DFT results

Calculations on a neutral Cd vacancy in CdRhF6 (space group R-3) (32-atom cell) with DFT (r2SCAN) yield a net magnetic moment of the simulation cell (spin only) of 6 Bohr magnetons and a maximum local spin moment of 0.914 Bohr magnetons. With hybrid DFT (HSE06), we obtain for Bi substituting for Mn in rock-salt MnN (space group Fm-3m) (1 in 16) (remark: not the ground state; doubtful) a net magnetic moment of the simulation cell (spin only) of 60 Bohr magnetons. Calculations on a neutral H_i center in AlNbO4 (space group No. 15) (supercell size: 24 atoms) with r²SCAN+D3(BJ) yield a net magnetic moment of the simulation cell (spin only) of 1 Bohr magnetons. Calculations on a Sn_Ga center (site 1 of 3) in ordered Ga0.5Al0.5As (space group No. 156) (site fraction 1/12) with DFT (PBEsol) (remark: doubtful) yield a net magnetic moment of the simulation cell (spin only) of 0.314 Bohr magnetons and a maximum local spin moment of 0.022 Bohr magnetons. Calculations on a Ca_Nb center in Sr2AlNbO6 (space group No. 225) (site fraction 1/4) with DFT (PBEsol) (remark: doubtful: the moment doesn't fit the electron count, so bands are partly filled on this k-mesh) yield a net magnetic moment of the simulation cell (spin only) of 2.778 Bohr magnetons and a maximum local spin moment of 0.230 Bohr magnetons. Calculations on a Cl_O center (3-fold site) in Sr2Ta2O7 (space group No. 12) (site fraction 1/21) with DFT (r2SCAN) yield a net magnetic moment of the simulation cell (spin only) of 1 Bohr magnetons. With r²SCAN+D4, we obtain for a Cu_Cd center (site 4 of 4) in Cd4ZnS4Te (space group No. 160) (site fraction 1/16) (remark: doubtful: the moment doesn't fit the electron count, so bands are partly filled on this k-mesh) a net magnetic moment of the simulation cell (spin only) of 0.556 Bohr magnetons and a maximum local spin moment of 0.185 Bohr magnetons. Calculations on an Ir_Mo center in wolframite-type NiMoO4 (site fraction 1/4) with r²SCAN+rVV10 (remark: not the ground state) yield a net magnetic moment of the simulation cell (spin only) of 7 Bohr magnetons and a maximum local spin moment of 1.579 Bohr magnetons. Calculations on an O_F center in CsHgFCl2 (space group No. 11) (site fraction 1/6) with DFT (r2SCAN) yield a net magnetic moment of the simulation cell (spin only) of 1 Bohr magnetons. Calculations on a neutral V_Si center (site 5 of 5) in SnSi11 (space group No. 157) (supercell size: 36 atoms) with AM05 (remark: doubtful) yield a net magnetic moment of the simulation cell (spin only) of 0.250 Bohr magnetons and a maximum local spin moment of 0.041 Bohr magnetons. With DFT (r2SCAN), we obtain for a neutral V_Cl center in a sheet of CdCl2 (supercell size: 36 atoms) a net magnetic moment of the simulation cell (spin only) of 1 Bohr magnetons and a maximum local spin moment of 0.072 Bohr magnetons. With DFT (PBEsol), we obtain for an Au_Mg center in MgAg2GeO4 (space group No. 82) (site fraction 1/4) (remark: doubtful: the moment doesn't fit the electron count, so bands are partly filled on this k-mesh) a net magnetic moment of the simulation cell (spin only) of 0.769 Bohr magnetons and a maximum local spin moment of 0.114 Bohr magnetons. With WC, we obtain for a S_B center (7-fold site) in α-B (space group No. 166) (doped with 8.33% sulfur) a net magnetic moment of the simulation cell (spin only) of 0.962 Bohr magnetons and a maximum local spin moment of 0.313 Bohr magnetons. Calculations on a N_O center (next to 1 Hf and 2 V) in V4HfTiO10 (space group No. 38) (site fraction 1/30) with DFT (r2SCAN) yield a net magnetic moment of the simulation cell (spin only) of 23 Bohr magnetons and a maximum local spin moment of 1.608 Bohr magnetons. Calculations on a substitutional vanadium impurity at the Pb site in rock-salt PbTe (site fraction 1/16) with DFT (PBEsol) yield a net magnetic moment of the simulation cell (spin only) of 2.977 Bohr magnetons and a maximum local spin moment of 2.600 Bohr magnetons. With DFT (r2SCAN), we obtain for a neutral V_Ti center (site 2 of 2) in Cu2Ti3O8 (space group No. 12) (supercell size: 26 atoms) (remark: not the ground state) a net magnetic moment of the simulation cell (spin only) of 4 Bohr magnetons and a maximum local spin moment of 0.924 Bohr magnetons. Calculations on a Mn_Cr center in RbMgCrF6 (space group No. 149) (site fraction 1/6) with DFT (PBEsol) yield a net magnetic moment of the simulation cell (spin only) of 19 Bohr magnetons and a maximum local spin moment of 3.331 Bohr magnetons. With HISS, we obtain for an In_Sn center in Gd3SnO (space group No. 21) (site fraction 1/6) a net magnetic moment of the simulation cell (spin only) of 0.133 Bohr magnetons and a maximum local spin moment of 7.150 Bohr magnetons. Calculations on a Zn_Li center in Li2CrO2F (space group No. 164) (site fraction 1/8) with DFT (PBEsol) (remark: not the ground state) yield a net magnetic moment of the simulation cell (spin only) of 11 Bohr magnetons and a maximum local spin moment of 2.342 Bohr magnetons. Calculations on N substituting for O (4-fold site) in GdO2 (space group C2/m) (1 in 16) with DFT (PBEsol) yield a net magnetic moment of the simulation cell (spin only) of 55 Bohr magnetons and a maximum local spin moment of 6.847 Bohr magnetons. Calculations on a Si_Ge center in La2NiGeO6 (space group No. 12) (site fraction 1/4) with DFT (r2SCAN) (remark: not the ground state) yield a net magnetic moment of the simulation cell (spin only) of 8 Bohr magnetons and a maximum local spin moment of 1.677 Bohr magnetons. Calculations on a S_N center in alpha-Li3N (site fraction 1/8) with LAK (remark: doubtful: the moment doesn't fit the electron count, so bands are partly filled on this k-mesh) yield a net magnetic moment of the simulation cell (spin only) of 0.703 Bohr magnetons and a maximum local spin moment of 0.032 Bohr magnetons. With AM05, we obtain for a neutral V_P center in Al3P2Sb (space group No. 44) (supercell size: 54 atoms) (remark: doubtful) a net magnetic moment of the simulation cell (spin only) of 0.198 Bohr magnetons and a maximum local spin moment of 0.014 Bohr magnetons. With r²SCAN+rVV10, we obtain for a Fe_Ca center in powellite (CaMoO4) (site fraction 1/4) a net magnetic moment of the simulation cell (spin only) of 4 Bohr magnetons and a maximum local spin moment of 3.666 Bohr magnetons.